Computed values

formula & symmetry & case & theory & remark & result \\
\hline
inverse spinel Mg2SnO4 & Imma & Sn on Mg's site, site 4c at 0.25 0.25 0.25 & r2SCAN with HSE06 band edges & further charges may be stable & number of unpaired spins in charge state +2 0.00; number of unpaired spins in charge state +1 1 \\
AlSnSbO6 & P-31c & Mn on Sn's site & r2SCAN with HSE06 band edges & further charges may be stable & number of unpaired spins in charge state +1 2; number of unpaired spins in charge state 0 3; number of unpaired spins in charge state -1 4; number of unpaired spins in charge state -2 5 \\